| compound | case | functional | remark | Sr 3d core-level binding energy shift relative to substitutional Sr on the Hf site in charge state -2 [eV] | Sr 3d BE shift due to initial-state effects, relative to the Sr-on-Hf defect at q = -2 [eV] | final-state contribution to the Sr 3d core-level shift relative to Sr on the Hf site in charge state -2 [eV] |
|---|---|---|---|---|---|---|
| baddeleyite-type HfO₂ | Sr–Sn complex (Sr_{Hf}–Sn_{Hf}), charge -2, atom: Sr with 7 O at 2.29 to 2.49 Å, part of the defect | r2SCAN ΔSCF | such values missed their lab check, which had only other elements | 0.11 | 0.10 | 0.01 |